First-principles data

| compound | space group | case | expt. | functional | remark | calculated widest gap near the Fermi level [eV] | calculated gap between filled and empty levels [eV] |
|---|---|---|---|---|---|---|---|
| ScGe2SbTe5 | #156 | neutral interstitial O (O_i), 36-atom simulation cell | - | rVV10 | - | 0.464 | 0.464 |
| YSc2Al2N5 | R3m | C substituting for N (site 2 of 5), 6.67% C | - | DFT-PBE | - | 0.268 | 0.000 |
| Y2GeSiO7 | #8 | - | - | PBE0@PBE | - | 7.120 | 7.120 |
| SnSi4C5 | P3m1 | neutral Si vacancy (site 1 of 4), 30-atom cell | - | PW91 | doubtful: the moment doesn't fit the electron count, so bands are partly filled on this k-mesh | 0.726 | 0.000 |
| Al2InScN4 | #82 | neutral Sc-on-In antisite (Sc_In), 32-atom simulation cell | - | DFT (r2SCAN) | - | 3.229 | 3.229 |
| alpha-molybdenum trichloride | - | - | - | rVV10 | - | 1.347 | 1.347 |
| antifluorite lithium telluride | #225 | - | - | DFT (r2SCAN) | - | 2.916 | 2.916 |
| SnHfSi2O8 | #119 | neutral Sn-on-Si antisite (Sn_Si) (site 2 of 2), 36-atom simulation cell | - | HSE06@PBE | - | 4.090 | 4.090 |
| antifluorite rubidium telluride | - | neutral vacant Rb site (Va_Rb), 24-atom simulation cell | undoped Rb2Te (phase not stated): band gap 3.3 eV | DFT-PBEsol | - | 1.960 | 0.000 |
| ZnCaO2 | #156 | - | - | HSE06@PBE | - | 4.043 | 4.043 |
| ordered Mg0.875Zn0.125O | #12 | neutral vacant O site (Va_O) (site 1 of 4), 32-atom simulation cell | - | PBE0@PBE | - | 2.953 | 2.953 |
| Ge7Si3 | Cm | - | - | LAK | - | 1.178 | 1.178 |
| tetragonal lead titanate | #99 | neutral vacant Ti site (Va_Ti), 30-atom simulation cell | - | DFT-PBEsol | - | 1.162 | 0.237 |
| 15R-SiC | R3m | N substituting for C (site 2 of 5), 1 in 20 | undoped SiC (15R, R3m): band gap 3.0 eV (indirect) | DFT-PBE | - | 1.682 | 0.000 |
| AlIn2P3 | #156 | - | - | HSE06@PBE | - | 1.949 | 1.949 |
| Zr3Si3N8 | #146 | neutral interstitial O (O_i), 28-atom simulation cell | - | PBE0@PBE | - | 4.670 | 4.670 |